First-principles data

NaIn2Cl3 [Immm] by r2SCAN -> electron effective mass 0.43 m_e
In3GaSe4 [R3m], [11-20] axis strained by +1.6%, remaining dimensions unchanged by r2SCAN+D3(BJ) (remark: without LO-TO splitting) -> highest zone-center phonon 259 cm-1